Calculated properties

- Bi at the Σ13 (431)[-111] symmetric tilt grain boundary in fcc Cu, substituting for Cu 1.3 Å from the boundary plane, one solute atom per 0.98 nm²: r2SCAN (remark: this method missed its lab check) ΔE_seg (bulk Cu substitutional reference, negative = exothermic segregation) -0.96 eV